compound & space group & system & measured & theory & remark & result \\
\hline
BiInSb2Te6 & - & As substituting for Te (next to 1 In and 2 Sb) in a sheet, 1 in 12 & - & r²SCAN & - & cell parameter a 4.250 Å; lattice constant b 7.459 Å; thickness between the outermost atoms 7.440 Å; average nearest-neighbor distance at the 3-coordinate dopant site 2.721 Å; per-atom area change ΔA/A$_{0}$ -1.467 % \\
ZnCuPd$_{3}$ & #63 & (001) facet, 6.1 Å thick & - & r²SCAN & - & ⟨d$_{NN}$⟩ 2.552 Å; slab thickness between the outermost nuclei 4.086 Å; separation of the closest pair of atoms 2.513 Å \\
Sc3Au2CuZn3 & P31m & neutral Sc-on-Au antisite, 27-atom cell & - & r²SCAN+SOC & - & density of states within about 0.4 eV of the Fermi energy 0.641 states/eV per atom \\
ZnPtSr$_{2}$ & #11 & (100) facet, 11.5 Å thick & - & PET-OMAD-S (machine-learned potential) & - & surface formation energy 0.46 J m-2 \\
AuBa$_{2}$O$_{2}$I & #166 & (11-20) facet, 10.8 Å thick & - & PBEsol & - & calculated band-gap energy 1.87 eV \\
Cd2In2O5 & R3m & neutral In vacancy (5-fold site), 36-atom cell, from the pure elements & - & HSE06 & doubtful: it includes the strain energy of another functional's geometry & E$_{f}$ 9.50 eV \\
ordered Na$_{2}$Al$_{0.5}$Ga$_{0.5}$F$_{5}$ & #12 & - & - & AM05 & - & electron effective mass 0.60 mₑ \\
FeTaTe$_{2}$ & #156 & nanosheet, layer count 1 & - & r²SCAN+D3(BJ) & doubtful & work function 4.34 eV \\
Sc$_{5}$Sb$_{4}$S & #139 & - & - & PET-MAD-S 1.6 (machine-learned potential) & - & lowest optical phonon frequency at Γ (imaginary shown as negative) 31.51 cm^-1 \\
AlRh$_{4}$ & #87 & - & - & PBEsol & - & B$_{0}$ 254 GPa \\
PbB$_{2}$Se$_{4}$ & #97 & (100) facet, 11.1 Å thick & - & LDA & - & ionisation energy 5.68 eV \\
Mg2WMoO6 & R3 & N substituting for O (site 2 of 2), 1 in 24 & - & HSE06 & - & density of states within about 0.4 eV of the Fermi energy 0.009 states/eV per atom; total spin magnetic moment of the cell 9 μB; maximum site-projected spin moment 1.858 μB \\
anti-CdCl2-type Y$_{2}$C & - & - & band gap 0 eV (metallic, no gap) & HSE06 & - & calculated band-gap energy 0.00 eV \\
ordered In$_{0.125}$Al$_{0.875}$P$_{0.125}$As$_{0.875}$ & #8 & - & - & HSE06 & - & calculated maximum bandgap in the neighbourhood of the Fermi energy 2.045 eV; calculated E$_{gap}$ (HOMO-LUMO) 2.045 eV \\
BiKS$_{2}$ & #164 & neutral bismuth vacancy defect (Vac$_{Bi}$), calculated in a cell of 36 atoms & - & DD-RSH-CAM & doubtful & total spin magnetic moment of the cell 3 μB \\
OsRuSrO$_{6}$ & #149 & nitrogen dopant on an oxygen site (N$_{O}$), with 2.78% nitrogen & - & PBEsol & doubtful: the moment doesn't fit the electron count, so bands are partly filled on this k-mesh & calculated E$_{gap}$ (HOMO-LUMO) 0.000 eV \\
BaRhBiO6 & P312 & (11-20) surface, 8.1 Å film & - & HSE06 & - & calculated band-gap energy 0.81 eV \\
InGaWO6 & P-421m & - & - & PBEsol & - & electron effective mass 0.60 mₑ \\
AuIr$_{2}$La$_{2}$ & #10 & - & - & MACE-MPA-0 (machine-learned potential) & - & B$_{0}$ 90 GPa \\
Sn3AsTe2 & C2/m & - & - & GAM & doubtful: it includes the strain energy of another functional's geometry & heat of formation 0.06 eV per atom \\
open-framework Si (Si24) & - & substitutional nickel (Ni$_{Si}$) (site 1 of 3), sublattice concentration 1/36 & undoped Si (orthorhombic o-Si24 (CAS zeolite type), Cmcm): band gap 1.3 eV (quasidirect, approximate) & B1WC & doubtful & calculated maximum bandgap in the neighbourhood of the Fermi energy 0.561 eV; calculated E$_{gap}$ (HOMO-LUMO) 0.561 eV \\
Ni$_{6}$Sc$_{2}$Si & #12 & - & - & PBEsol & - & density of states within about 0.2 eV of the Fermi energy 0.557 states/eV per atom; shear modulus (VRH average) 61.00 GPa; VRH Young's modulus 163.4 GPa; Poisson's ratio (Voigt–Reuss–Hill average) 0.339; speed of sound (longitudinal, polycrystalline) 6.055 km s⁻¹; v$_{t}$ (polycrystal) 2.987 km s⁻¹ \\
CsH$_{2}$I & #59 & - & - & PBEsol+D3(BJ) & - & electron effective mass 1.01 mₑ \\
Ag$_{6}$Au$_{7}$ & #166 & cadmium dopant on a silver site (Cd$_{Ag}$) (16-fold site), sublattice concentration 1/24 & - & PET-MAD-S 1.6 (machine-learned potential) & - & substitutional energy -0.50 eV \\